{"formula": "Mg₅ZnO₆", "sg": "Cmmm", "case": "Na on the Mg site (site 3 of 3), 1-in-20 replacement", "xc": "PBEsol", "lattice parameter along the a axis [Å]": 4.224, "b-axis lattice constant [Å]": 12.74, "lattice constant c [Å]": 4.213, "⟨d⟩ from the doped site to its 6 NNs [Å]": 2.225, "atomic volume change ΔΩ/Ω0 [%]": 0.466}
{"formula": "gray tin (Sn)", "case": "(111)-oriented surface, 15.1 Å film with H-terminated surfaces", "xc": "PBEsol", "work function φ [eV]": 4.50}
{"formula": "W", "sg": "Im3̄m", "case": "(111)-oriented surface, 3.6 Å slab", "xc": "PBEsol", "surface energy [J/m²]": 3.89, "measured": "W (Im-3m): mean surface energy = 2.9 J/m²"}
{"formula": "ordered Sn₁.₅Ge₀.₅C", "sg": "P3m1", "case": "(112̄0)-oriented surface, 5.6 Å slab", "xc": "PBEsol", "average DOS within approximately ±0.2 eV of the Fermi level [states/eV per atom]": 0.453}
{"formula": "HfZrSe₂Te₂", "sg": "P2/m", "case": "2D form, N = 2 layers", "xc": "r²SCAN", "work function φ [eV]": 5.05}
{"formula": "B₂NP", "sg": "P3m1", "case": "(112̄0)-oriented surface, 8.6 Å slab", "xc": "HSE06@PBE", "EA [eV]": 3.38}
{"formula": "GeSb2S2Te2", "sg": "R3m", "case": "sheet, 1 layer", "xc": "LDA", "remark": "doubtful", "E_vac − E_VBM [eV]": 5.41}
{"formula": "In₂SbBi", "sg": "P2₁/m", "case": "(010)-oriented surface, 7.2 Å slab", "xc": "PBE", "work function φ [eV]": 3.96}